When gaseous CHCl2I (name: dichloroiodomethane) is calculated with ωB97M-V//ωB97X-D3(BJ), the weight of I-centered 5p orbitals in the fragmented anion's excess-electron orbital is 98 % and the r.m.s. radius of the captured electron's orbital in the anion after dissociation is 1.6 Å.